ZnGa2HfN4 [Pmn2_1, no. 31] was studied in HSE06, where its net moment equals 0.0 μB/atom.